Simulation summary

ScAg2Sn (P3m1, trigonal) was studied in r²SCAN, where its net spin moment equals 0.00 μB/atom.
Within r2SCAN+rVV10, TiMoO4F2 (Pc, monoclinic) is found to have an incompressibility of 38 GPa.
Within r²SCAN, AgOF (P-1, triclinic) is found to have a cell volume per atom of 14.9 A^3/atom.
Within r²SCAN, Ca2CuGe2As (P3m1, trigonal) is found to have a net spin moment of 0.00 μB/atom.
Within r²SCAN, Sc4NbS8 (R-3m, rhombohedral) is found to have a maximum on-site magnetic moment of 0.30 μ_B, a spontaneous magnetization of 0.00 T, an absolute spin polarisation at the Fermi level of 0.00 % and an energy by which FM order is favored over the best competing order of -5 meV per magnetic atom.
Within PBEsol+DMFT at 600 K with a fixed double counting, paramagnetic, Ni3Mo8N12 (P-31m, trigonal) (double counting: fixed, bands: pbesol, kelvin: 600) is found to have an E_g (DMFT, paramagnetic) of 0.0 eV, a ratio of the DMFT effective mass to the band mass of 2.10, a γ_DMFT per f.u. of 13.5 mJ/(mol K²), a max. long-lived local moment m_z (DMFT, PM phase) of 0.66 μ_B and a largest instantaneous local magnetic moment along one axis from DMFT of 1.69 μ_B.
Ga2C (C2) was studied in r²SCAN, where its net spin moment equals 0.00 μB/atom.
GeSi (Pmma, orthorhombic) was studied in r2SCAN+rVV10, where its modulus of rigidity (G) equals 63 GPa and its Young's modulus equals 151 GPa.
CuBe2WN3 (R3m, rhombohedral) was studied in r²SCAN, where its net spin moment equals 0.00 μB/atom.
Ga2SiS5 (R-3m, rhombohedral) was studied in r2SCAN+rVV10, where its formation enthalpy equals -0.62 eV atom⁻¹.
Within r2SCAN+rVV10, RuPoBr6 (C2, monoclinic) is found to have a net spin moment of 0.00 μB/atom.
MgIn2As2 (R-3m, rhombohedral) was studied in r2SCAN+rVV10, where its modulus of rigidity (G) equals 29 GPa and its Young's modulus equals 75 GPa.
Within r²SCAN, Ca2Bi2O2Se3 (C2/m, monoclinic) is found to have a cell volume per atom of 23.1 A^3/atom.
ScTa3N6 (P6_322, hexagonal) was studied in r²SCAN, where its volumetric mass density equals 8.81 g/cm3, its decomposition energy (negative if stable) equals 419 meV atom⁻¹ and its cohesive energy equals 6.70 eV atom⁻¹.
Within r²SCAN, Cr2Mn3H5 (P-3m1, trigonal) is found to have a calculated energy band gap of 0.00 eV.
Within the RPA on the spins' coupling (on r2SCAN+U's orbitals), LiV3OF11 (P2_1, monoclinic) (remark: too small to rank the orders) is found to have a FM stabilisation energy in the random-phase approximation (RPA) of -2 meV per magnetic atom.